Simulation summary

Interstitial H in CuAl5O8 (F-43m) was studied in the study of a defect (r²SCAN, against HSE06's band edges), where its ΔEf of the defect at midgap under optimal growth conditions for its formation equals 2.40 eV.
An interstitial H atom in BSe (P-3m1) was studied in the study of a defect (r²SCAN+rVV10, against HSE06's band edges), where its ΔEf of the defect at midgap under optimal growth conditions for its formation equals 2.75 eV.
Within the study of a defect (r²SCAN+rVV10, against HSE06's band edges), Al on the Si site in Be2SiS2Br4 (Ibam) is found to have a ΔEf of the defect at midgap under optimal growth conditions for its formation of 0.79 eV.
Na on the Mg site in KLiMgTe2 (P2_1/c) was studied in the study of a defect (r²SCAN, against HSE06's band edges, with one trapped carrier's self-interaction removed), where its ΔEf of the defect at midgap under optimal growth conditions for its formation equals -0.11 eV.
Within the study of a defect (r²SCAN, against HSE06's band edges), interstitial H in Li2MoO4 (R-3) is found to have a ΔEf of the defect at midgap under optimal growth conditions for its formation of 0.69 eV.
Within the study of a defect (r²SCAN, against HSE06's band edges), an interstitial Cl atom in scheelite-type BiAsO4 is found to have a ΔEf of the defect at midgap under optimal growth conditions for its formation of 4.30 eV and an E_f(Cl_i) at EF = E_VBM + Eg/2 with μ_Cl at its elemental value of 3.10 eV.
Within the study of a defect (r²SCAN, against HSE06's band edges), Cu on Mg's site in MgZnO2 (P4/nmm) is found to have a ΔEf of the defect at midgap under optimal growth conditions for its formation of 0.61 eV.
Within the study of a defect (r²SCAN, against HSE06's band edges, with one trapped carrier's self-interaction removed), Ca on La's site in La3TaSeS6 (P63) is found to have a ΔEf of the defect at midgap under optimal growth conditions for its formation of 0.82 eV.
An interstitial Cl atom in ZnCN2 (I-42d) was studied in the study of a defect (r²SCAN, against HSE06's band edges), where its ΔEf of the defect at midgap under optimal growth conditions for its formation equals 11.82 eV and its E_f(Cl_i) at EF = E_VBM + Eg/2 with μ_Cl at its elemental value equals 9.34 eV.
Within the study of a defect (r²SCAN, against HSE06's band edges), N on O's site in HfZrO2S2 (P21) is found to have a ΔEf of the defect at midgap under optimal growth conditions for its formation of 0.75 eV.
Interstitial H in LiDyTe2 (R-3m) was studied in the study of a defect (r²SCAN+rVV10, against HSE06's band edges), where its ΔEf of the defect at midgap under optimal growth conditions for its formation equals 1.73 eV and its E_f(H_i⁺, EF = E_VBM) equals 1.20 eV.
Within the study of a defect (r²SCAN+rVV10, against HSE06's band edges), an interstitial H atom in InAl2Sb3 (Cc) is found to have a ΔEf of the defect at midgap under optimal growth conditions for its formation of 1.65 eV.
Interstitial Cl in orthorhombic ZnSiN2 (Pna21) was studied in the study of a defect (r²SCAN, against HSE06's band edges), where its ΔEf of the defect at midgap under optimal growth conditions for its formation equals 7.97 eV and its E_f(Cl_i) at EF = E_VBM + Eg/2 with μ_Cl at its elemental value equals 6.00 eV.
An interstitial H atom in Sr3LaAlNb4SiO14 (P2_1) was studied in the study of a defect (r²SCAN, against HSE06's band edges), where its ΔEf of the defect at midgap under optimal growth conditions for its formation equals 0.27 eV.
Within the study of a defect (r²SCAN+rVV10, against HSE06's band edges), interstitial H in PdS2 (P-1) is found to have a ΔEf of the defect at midgap under optimal growth conditions for its formation of 1.40 eV.
Within the study of a defect (r²SCAN, against HSE06's band edges), interstitial H in BeGa2O4 (R-3) is found to have a ΔEf of the defect at midgap under optimal growth conditions for its formation of 0.35 eV.